Simulation summary

1. trigonal CuZn$_{36}$Se$_{36}$ (space group P3m1): r2SCAN volume 22.6 Å³/atom
2. CaPaSb2 (space group R-3m): r2SCAN volume 32.2 Å³/atom
3. triclinic Cs$_{6}$Ta$_{5}$Nb(O$_{2}$)F$_{34}$ (space group P1): r2SCAN+rVV10 volume 17.4 Å³/atom
4. trigonal K$_{3}$Si$_{2}$C$_{12}$ (space group P-3m1): r2SCAN volume 14.9 Å³/atom
5. Rb3As2Cl9 (space group P63/mmc): r2SCAN volume 28.8 Å³/atom
6. Nb16Co16AlGe12Si3 (space group I-43m): r2SCAN volume 15.1 Å³/atom
7. hexagonal SrHfN$_{2}$ (space group P6$_{3}$/mmc): r2SCAN volume 14.2 Å³/atom
8. Ba16AgHf3O24 (space group P-1): r2SCAN0 volume 18.0 Å³/atom